1. β-Si3N4(0001) with respective NH2 and NH surface densities of 6.0 and 6.0 nm⁻², reaction N-SiH2(NHtBu)* + H → N-SiH(NHtBu)* + H2 (hydrogen abstraction by a radical; following N-H* + SiH2(NHtBu)2 → N-SiH2(NHtBu)* + tBuNH2; the grafted Si is bonded to one NH of the surface), 1.50 nm² surface cell: HSE06-D3(BJ)//r2SCAN+rVV10 calculated energy gap of the unreacted thin slab including surface states 4.18 eV, vacuum-referenced highest occupied level of the unreacted slab -4.97 eV, pre-reaction slab LUMO (vs. vacuum) -0.79 eV, calculated HOMO–LUMO gap of the thin slab at the TS (including surface states) 3.37 eV, calculated thin-slab band gap including surface states after the reaction and removal of any gaseous product 2.78 eV, vacuum-aligned highest occupied eigenvalue of the slab in the final state without any gas-phase product -4.44 eV
2. Ta at the Σ17 (410)[001] symmetric-tilt GB of fcc Cu, substitutional solute on the Cu site, 3.79 atoms nm⁻²: r2SCAN + Landauer transport (remark: this method missed its lab check on pure metals' clean boundaries; may not be converged) increase in resistance-area product over the clean boundary 0.443 fΩ m², specific resistance 0.572 fΩ m², R̄ 39.4 %, Landauer G/A 0.6886 ×10¹⁵ S/m²
3. gas-phase ligand-exchange reaction TiHBr3 + BH3 → TiH2Br2 + BH2Br: ωB97M-V//ωB97X-D3(BJ) (remark: not checked against measurements) H(products) − H(reactants) at 298 K 100.0 kJ mol⁻¹, reaction Gibbs free energy (T = 100 °C, p = 1 bar) 90.9 kJ mol⁻¹, reaction Gibbs free energy (T = 200 °C, p = 1 bar) 87.9 kJ mol⁻¹, reaction Gibbs free energy (T = 300 °C, p = 1 bar) 84.8 kJ mol⁻¹, reaction Gibbs free energy (T = 400 °C, p = 1 bar) 81.5 kJ mol⁻¹
4. reaction of the OH⁻ anion with TiF3–OTi(OH)3 (model compound for TiO2) that cleaves the Ti–O linkage in water, 1 M etchant, +3 explicit H2O, hydrolytic cleavage: LC-ωPBE-D3(BJ)/SMD//B3LYP-D4 (remark: this method missed its lab check; rough, as its top isn't a saddle; the metal has fewer neighbors than in many solids, so may react far more easily than its film; the metal may hold too few waters; ωB97M-V's barriers on metals are below measured ones; forms with a further bridge, which can be much lower, were left out) Gibbs energy of activation at 25 °C taken as the largest increase from the reactants or any preceding minimum 28.7 kJ mol⁻¹, log10 of the reaction rate per bond in 1/s from the Eyring equation at 25 °C with 1 M etchant 7.8
5. wurtzite AlN [P63mc], Ca on Al's site next to Ti on Al's site, charge +1, spin 1/2, about C1 symmetry, nucleus: Al with 4 N at 1.86 to 1.94 Å, 1.94 Å from the atom with the most spin: r2SCAN on HSE06 geometries (remark: the isotropic part lacks core polarization) ²⁷Al isotropic hyperfine coupling constant -20.6 MHz, ²⁷Al anisotropic hyperfine constant b (A∥ = a + 2b) 0.68 MHz
6. amorphous multicomponent oxide with In, Ga and Zn cations in a mole ratio of 1:4:1, O atom (bonded to 1 In, 1 Ga and 1 Zn at 1.84 to 2.04 Å), quenched, defect-free, sample ID 4: r²SCAN (remark: such values missed their lab check; a learned potential made the glass) C_Q (e²qQ/h) of ¹⁷O 5.69 MHz, asymmetry parameter η of the electric field gradient tensor 0.26
7. zinc-blende GaP, Sn_P, total magnetic moment 1 μB for q = 0 and 0 μB for q = -1: HISS (remark: from an extrapolated curve; such barriers missed their lab check, and real ones can be far lower) E_b,n (classical, CC diagram, q = 0 before capture) 1.79 eV, classical barrier to hole trapping by the defect in charge state -1, from configuration-coordinate curves 0.27 eV
8. interstitial Si near the interface of SiO2 on Si(001) (model 3), d = 2.3 Å into a-SiO2 (interface 1), coordination 2 O + 2 Si for charge +2 and 3 Si for charge -2: TASK (remark: one site in one model; includes a wider rearrangement of the stack; the defect moves or rebonds away from this site; not converged with the cell's size; its depth differs with its charge; the same calculation in HSE06 missed its lab check) defect effective U parameter centered on charge state +1 -1.95 eV, defect effective U parameter centered on charge state 0 4.97 eV, defect effective U parameter centered on charge state -1 -0.75 eV
9. elementary step Si3H8* → SiH3SiH2SiH2* + H* on the Co/Si-terminated CoSi(100) surface precovered by 3.2 Me-amd nm⁻², 1.56 nm² cell, Me-amd: N,N'-dimethylacetamidinate: RPBE//rev-vdW-DF2 (remark: the layer rearranges into a lower form than its reference; the layer has a lower arrangement that the search missed) E_a of the reverse step, with the products adsorbed apart as the reference 0.76 eV
10. bare Ir(111), ordered monolayer of the thiol C6HF5S (R-SH → RS* + ½ H2, R = pentafluorophenyl): rev-vdW-DF2 (remark: this kind of calculation missed its lab check; at one density or more, a ring has leant over, and binds through its carbons) surface coverage that minimizes the energy per molecule (out of 2.62, 3.14 and 3.93) 2.62 molecules/nm²
11. HfO4Zr [Pc, #7], (H_i–Ga_Hf) defect complex, polar orthorhombic phase, Hf and Zr in alternate (001) planes, charge -1, spin 1/2, about C1 symmetry, nucleus: O with 1 Hf at 1.98 Å and 1 Zr at 2.04 Å, 2.47 Å from the atom with the most spin: HSE06 (remark: this charge is never the stable one) principal component of A(¹⁷O) with the smallest absolute value -39.0 MHz, oxygen-17 hyperfine interaction tensor eigenvalue with the middle absolute value -39.2 MHz, ¹⁷O principal hyperfine coupling constant (largest in magnitude) -55.4 MHz, core correction A_1c to the ¹⁷O Fermi-contact hyperfine coupling 3.67 MHz
12. amorphous SnO2, one N2 molecule, at one cell's bottleneck, in a ring of 6 Sn and 6 O atoms, centred 1.28 Å from the nearest atom of the undisturbed glass, closest contact N to O 2.17 Å: transition-state theory on r2SCAN+rVV10 (remark: not checked against measurements; a learned potential made the glass; bonds of the glass change; for the intact gas, which may also react with the glass; a lower path may be missing; uncertain by an order of magnitude or more; a real film may be far more permeable) decimal logarithm of the permeability P (mol m⁻¹ s⁻¹ Pa⁻¹) of that simulation cell in the dilute-gas limit at 25 °C -98.2, decimal logarithm of the permeability P (mol m⁻¹ s⁻¹ Pa⁻¹) of that simulation cell in the dilute-gas limit at 200 °C -67.7, decimal logarithm of the permeability P (mol m⁻¹ s⁻¹ Pa⁻¹) of that simulation cell in the dilute-gas limit at 400 °C -52.3
13. heavily doped AlP (F-43m) with 1.56% substitution of P by C ([C] = 3.8×10²⁰ cm⁻³), periodically doped with neutral impurities, r2SCAN cell parameters from before doping, excluding SOC: r²SCAN (remark: the same calculation in HSE06 missed its lab check) hole optical effective mass 0.639 mₑ, unscreened plasma energy ħω_p 0.906 eV
14. 0.25 ML O(hcp)/Ru(0001)-(2×2), intact adsorbed Hf(NEtMe)4, areal coverage of 0.57 per square nanometer: r2SCAN on r2SCAN+rVV10 geometries work function after adsorption 3.69 eV
15. SiH2(NHtBu)2 adsorbed on GaN(0001), with NH2 on three in four of the top Ga atoms and NH3 on the rest, adsorbed without dissociation, 0.95/nm²: rev-vdW-DF2//r2SCAN+rVV10 (remark: not checked against measurements; the slab has an unscreened polarization field) electronic adsorption energy ΔE_ads, exothermic negative -0.68 eV
16. W [Im-3m, #229], vacancy-assisted bismuth migration, occupying the W lattice site, associated with a missing W atom: r²SCAN (remark: this method missed its lab check on differences between solutes) activation energy for diffusion including vacancy formation, thermal equilibrium vacancies 4.83 eV, extrinsic diffusion activation energy (fixed vacancy concentration) 1.22 eV